Computed values

r²SCAN predicts that an O atom (bonded to 1 In, 2 Ga and 1 Zn; 2.89 Å from the defect) at interstitial H (charge -1; as H on metal; nearest metals Zn at 1.7 Å, In at 1.9 Å, Zn at 2.6 Å, Ga at 2.8 Å and Ga at 3.0 Å) in amorphous phase of InGaZnO4 (270 K/ps quench) (remark: such values missed their lab check; a learned potential made the glass; usually not the lowest form at this charge) has an oxygen-17 quadrupolar coupling C_Q of -1.95 MHz and a η (EFG) of 0.69.